Simulation summary

## LiSrNiF6 (P-31c)
r2SCAN+U results
nearest neighbours (Ni–F): 1.90 Å
nearest neighbours (Li–F): 2.02 Å
nearest neighbours (Sr–F): 2.43 Å

## Al2CrCuS8Ti2 (No. 8)
r2SCAN+U and HSE06 results
static dielectric constant: 12.2